Calculated properties

1. Cu2PS4 (I-42m), Sb substituting for P, 1 in 8: r2SCAN+D3(BJ)+SOC (remark: doubtful: it includes the strain energy of another functional's geometry) substitution energy E_sub 1.02 eV
2. Sc2TaNbGe2 (P-4m2), (001)-oriented surface, 22.1 Å film: r2SCAN+SOC (remark: doubtful: it includes the strain energy of another functional's geometry) surface energy γ 1.09 J m-2
3. LaAgF4 (P4/mmm), (101)-oriented surface, 13.2 Å film: DFT-r2SCAN ionization potential 6.26 eV
4. Mo3Se3STe2 (Cm): DFT-HSE06 calculated bandgap energy 1.24 eV
5. MgCdZnSe3 (Imm2): PET-OMat-S (machine-learned potential) Hill shear modulus 18.93 GPa, Young's modulus E in the Hill approximation 50.16 GPa, νH 0.325, longitudinal sound velocity vl (polycrystalline) 4.005 km/s, isotropic aggregate VS 2.041 km/s, elastic Debye temperature θD 227.7 K
6. Cs4PtO4 (I4/m), (001) surface, 8.8 Å film: DFT-r2SCAN electron affinity 2.36 eV
7. SnSi2Ge3 (C2/m), (110)-oriented surface, 7.9 Å film, hydrogen-capped: DFT-PBEsol electron affinity 3.60 eV
8. Sr2Mg3GaSn4 (P-4m2), neutral strontium antisite on the magnesium site (SrMg) (5-fold site), 30-atom cell, from the pure elements: DFT-PBEsol formation energy E_f 0.57 eV
9. Rb2Co2NiS4 (Fmmm), (110)-oriented surface, 9.8 Å film: DFT-HSE06 calculated bandgap energy 1.60 eV
10. Mn6B2Si (Immm): DFT-HSE06 DOS within ~0.4 eV of EF 0.573 states/eV per atom
11. CeCuOTe (P4/nmm), (100)-oriented surface, 6.0 Å film: DFT-PBEsol spin polarization near EF 95.81 %, maximum site-projected spin moment 0.813 μB
12. epsilon-InSe (P-6m2), sheet, 1 layer: r2SCAN+D3(BJ) ionization potential 6.24 eV